Calculated properties

r²SCAN+rVV10 predicts that TlGeVTe3 [P21/m] has a Tl 6s orbital occupancy per atom of 1.9, a DOS-weighted average of E − EF over occupied Tl 6s states of -5.66 eV, a Tl 6p orbital occupancy per atom of 1.1, a Ge 4s orbital occupancy per atom of 1.6, a DOS-weighted average of E − EF over occupied Ge 4s states of -8.21 eV and a Ge 4p orbital occupancy per atom of 2.4.

DFT (r2SCAN) gives LaSi2 [P6/mmm, No. 191] a La 5d orbital occupancy per atom of 2.2, a DOS-weighted average of E − EF over occupied La 5d states of -2.58 eV, a La 4f orbital occupancy per atom of 0.2, a DOS-weighted average of E − EF over occupied La 4f states of -1.23 eV, a Si 3p orbital occupancy per atom of 2.8 and a DOS-weighted average of E − EF over occupied Si 3p states of -3.86 eV.

r²SCAN+rVV10 predicts that C17H15BrO [P-1, No. 2] has a C 2p orbital occupancy per atom of 2.8, a DOS-weighted average of E − E_VBM over occupied C 2p states of -4.75 eV, a H 1s orbital occupancy per atom of 0.7, a DOS-weighted average of E − E_VBM over occupied H 1s states of -5.42 eV, an O 2p orbital occupancy per atom of 4.6 and a DOS-weighted average of E − E_VBM over occupied O 2p states of -3.02 eV.

r²SCAN+rVV10 gives NbTl2RbBr8 [P2/m, No. 10] a Rb 4p orbital occupancy per atom of 6.0, a DOS-weighted average of E − E_VBM over occupied Rb 4p states of -10.18 eV, a Tl 6s orbital occupancy per atom of 1.9, a DOS-weighted average of E − E_VBM over occupied Tl 6s states of -3.83 eV, a Tl 6p orbital occupancy per atom of 0.9 and a Nb 4d orbital occupancy per atom of 3.6.